First-principles data

[DFT-PBEsol] CuHg2AlSe4 (space group Cm), +2% uniaxial strain along [001]: average volume per atom = 25.1 Å³/atom